{"compound": "BaCaRu₃O₁₀", "space_group": "Cm", "method": "PBEsol+DMFT", "long-time d-shell moment in the paramagnet (maximum over sites) [μB]": 0.770, "instantaneous d-shell moment (maximum over sites) [μB]": 1.796, "ratio of the quasiparticle effective mass to the band mass": 1.919}
{"compound": "PdRh₃Ni₄As₂P₂", "space_group": "I4mm", "method": "PBEsol+DMFT", "long-time d-shell moment in the paramagnet (maximum over sites) [μB]": 0.047, "instantaneous d-shell moment (maximum over sites) [μB]": 1.211, "ratio of the quasiparticle effective mass to the band mass": 1.161}
{"compound": "Ba₃ZrCr₂O₉", "space_group": "P3̄m1", "method": "PBEsol+DMFT", "long-time d-shell moment in the paramagnet (maximum over sites) [μB]": 1.917, "instantaneous d-shell moment (maximum over sites) [μB]": 2.368}
{"compound": "L12 MnPt3", "space_group": "Pm-3m", "system": "Bi substituting for Mn, 1 in 8", "method": "PBEsol+DMFT", "long-time d-shell moment in the paramagnet (maximum over sites) [μB]": 3.947, "instantaneous d-shell moment (maximum over sites) [μB]": 4.051}
{"compound": "θ-MnN", "space_group": "I4/mmm", "method": "PBEsol+DMFT", "long-time d-shell moment in the paramagnet (maximum over sites) [μB]": 3.717, "instantaneous d-shell moment (maximum over sites) [μB]": 3.893}
{"compound": "L12 Fe₃Ga", "system": "Cd dopant on a Ga site (CdGa), sublattice concentration 1/8", "method": "PBEsol+DMFT", "long-time d-shell moment in the paramagnet (maximum over sites) [μB]": 1.847, "instantaneous d-shell moment (maximum over sites) [μB]": 2.358}
{"compound": "Hf₄Ni₃P₈", "space_group": "P4̄m2", "method": "PBEsol+DMFT", "long-time d-shell moment in the paramagnet (maximum over sites) [μB]": 0.054, "instantaneous d-shell moment (maximum over sites) [μB]": 0.978}
{"compound": "Pd3NiSe4", "space_group": "P42/m", "system": "neutral Ni vacancy, 32-atom cell", "method": "PBEsol+DMFT", "long-time d-shell moment in the paramagnet (maximum over sites) [μB]": 0.433, "instantaneous d-shell moment (maximum over sites) [μB]": 1.066}